Calculated properties

- trigonal NaLiNb<sub>2</sub>O<sub>4</sub> (P-3m1), 300 K: r²SCAN size of cubic forces relative to harmonic forces in per cent for classical thermal motion 12, four-phonon share of heat-carrying phonon scattering in per cent 12, percentage of lattice thermal conductivity from wave-like tunnelling 1
- rhombohedral cobalt hexafluorozirconate, 300 K: r2SCAN+U size of cubic forces relative to harmonic forces in per cent for classical thermal motion 21, four-phonon share of heat-carrying phonon scattering in per cent 23, percentage of lattice thermal conductivity from wave-like tunnelling 16
- trigonal BiFePtO<sub>6</sub> (P-31c), 600 K: r2SCAN+U size of cubic forces relative to harmonic forces in per cent for classical thermal motion 22, four-phonon share of heat-carrying phonon scattering in per cent 6, percentage of lattice thermal conductivity from wave-like tunnelling 7
- olivine-type CaMgGeO<sub>4</sub>, 300 K: r²SCAN size of cubic forces relative to harmonic forces in per cent for classical thermal motion 16, four-phonon share of heat-carrying phonon scattering in per cent 3, percentage of lattice thermal conductivity from wave-like tunnelling 5
- half-Heusler GdPdBi, 600 K: r2SCAN+rVV10 size of cubic forces relative to harmonic forces in per cent for classical thermal motion 24, four-phonon share of heat-carrying phonon scattering in per cent 14, percentage of lattice thermal conductivity from wave-like tunnelling 2
- In2TeSe2 (C2/m), at 300 K: r2SCAN+rVV10 size of cubic forces relative to harmonic forces in per cent for classical thermal motion 21, four-phonon share of heat-carrying phonon scattering in per cent 17, percentage of lattice thermal conductivity from wave-like tunnelling 10
- Ge2SiSe4 (P21/c), at 300 K: r2SCAN+rVV10 size of cubic forces relative to harmonic forces in per cent for classical thermal motion 18, four-phonon share of heat-carrying phonon scattering in per cent 9, percentage of lattice thermal conductivity from wave-like tunnelling 23
- tetradymite (Bi<sub>2</sub>Te<sub>2</sub>S), 300 K: r2SCAN+rVV10 size of cubic forces relative to harmonic forces in per cent for classical thermal motion 19, four-phonon share of heat-carrying phonon scattering in per cent 11, percentage of lattice thermal conductivity from wave-like tunnelling 5
- monoclinic Zn<sub>2</sub>MnPd<sub>2</sub>O<sub>8</sub> (C2/m), 300 K: r²SCAN size of cubic forces relative to harmonic forces in per cent for classical thermal motion 14, four-phonon share of heat-carrying phonon scattering in per cent 10, percentage of lattice thermal conductivity from wave-like tunnelling 3
- tetragonal gallium arsenate (I4<sub>1</sub>md), 300 K: r²SCAN size of cubic forces relative to harmonic forces in per cent for classical thermal motion 11, four-phonon share of heat-carrying phonon scattering in per cent 5, percentage of lattice thermal conductivity from wave-like tunnelling 4
- monoclinic MnO(SeO<sub>4</sub>) (C2/c), 300 K: r2SCAN+U size of cubic forces relative to harmonic forces in per cent for classical thermal motion 16, four-phonon share of heat-carrying phonon scattering in per cent 11, percentage of lattice thermal conductivity from wave-like tunnelling 4
- hexagonal Y<sub>3</sub>AgSiS<sub>7</sub> (P6<sub>3</sub>), 600 K: r²SCAN size of cubic forces relative to harmonic forces in per cent for classical thermal motion 23, four-phonon share of heat-carrying phonon scattering in per cent 13, percentage of lattice thermal conductivity from wave-like tunnelling 34